DFT results

cesium sodium actinium iodide (Cs$_{2}$NaAcI$_{6}$) in Fm$\bar{3}$m by r²SCAN+rVV10 shifted to the HSE06 gap => optical absorption edge at 10 μm⁻¹ (direct transitions only) 5.05 eV, α$_{direct}$ at λ = 589 nm 0.00 per μm, ideal solar cell efficiency for a 0.5 μm thick absorber with direct absorption only 0.0 %
MgAg$_{2}$Au intermetallic in F$\bar{4}$3m by r2SCAN meta-GGA => plasma frequency 8.53 eV, rms electron group velocity at E$_{F}$ 13.3 ×10⁵ m/s, product of electrical resistivity ρ and carrier mean free path λ 9.09 ×10⁻¹⁶ Ω m²
sodium lithium rhodium hydride (Na$_{2}$LiRhH$_{4}$) in Cmcm by r2SCAN meta-GGA => mean Na Bader volume 9.4 Å3, mean Li Bader volume 4.0 Å3, mean Rh Bader volume 28.2 Å3, mean H Bader volume 11.3 Å3
Tl$_{3}$NpSb$_{3}$Se$_{8}$ in R$\bar{3}$m by r²SCAN+rVV10 => m$_{h}$ (∥ ab) 0.29 mₑ, hole effective mass along the c axis 0.26 mₑ
YMg6Zr in P-6m2 by r2SCAN meta-GGA => imaginary part of the dielectric constant due to interband transitions at 0.5 eV 57, imaginary part of the dielectric constant due to interband transitions at 0.75 eV 46, imaginary part of the dielectric constant due to interband transitions at 1 eV 40, imaginary part of the dielectric constant due to interband transitions at 1.25 eV 23, imaginary part of the dielectric constant due to interband transitions at 1.5 eV 21, imaginary part of the dielectric constant due to interband transitions at 2 eV 19
La2PdPt3As4 in P-4m2 by r2SCAN meta-GGA => calculated density 10.7 g cm⁻³
Y$_{2}$ZrRh$_{3}$ intermetallic in P$\bar{3}$m1 by r2SCAN meta-GGA => R(450 nm) 36 %, R(550 nm) 42 %, R(633 nm) 49 %, R(650 nm) 50 %
Y$_{5}$As$_{4}$Te in Immm by r²SCAN+rVV10 => L* value 65, colour parameter a* -3, b* value -2, C*$_{ab}$ 3